DFT results

PBEsol on r2SCAN+rVV10 geometries gives a free-standing (110) film of 12 cation layers cut from anatase (I41/amd) TiO2 (with 3 H2O taken up on each face per 25 Å² cell) (remark: not checked against measurements; these methods wrongly put other TiO2 phases below rutile) an energy relative to bulk rutile (P42/mnm) and isolated H2O at 0 K of -277.4 meV per cation and a ΔE_bulk of the parent crystal vs. rutile (P42/mnm) of -63.4 meV per cation.